Calculated properties

compound  system  method  remark  result
amorphous indium gallium oxide with an atomic In:Ga ratio of 1:5  O atom (bonded to 1 In and 2 Ga; 2.62 Å from the defect) at an O vacancy holding two H (charge 0; as two H on metals; the missing O was bonded to 1 In and 2 Ga; nearest metals Ga at 1.6 Å, Ga at 2.1 Å, In at 2.4 Å, Ga at 3.2 Å and Ga at 3.6 Å)  DFT-r2SCAN  such values missed their lab check; a learned potential made the glass  NQCC C_Q for ¹⁷O 4.70 MHz; quadrupolar asymmetry 0.50
the transition state of the gas-phase ligand exchange Cu(iPr-amd) + SiH2Cl2 → CuH + SiHCl2N(C(CH3)(NCH(CH3)2))(CH(CH3)2)  singlet path; iPr-amd: N,N'-diisopropylacetamidinate  ωB97X-D3(BJ)  -  bond-breaking Cu···N distance 1.88 Å; MBO(Cu–N) for the breaking bond 0.69; bond-breaking Si···H distance 1.69 Å; MBO(Si–H) for the breaking bond 0.42; Cu···H separation in the nascent bond 1.55 Å; Mayer bond order of the incipient Cu···H bond 0.46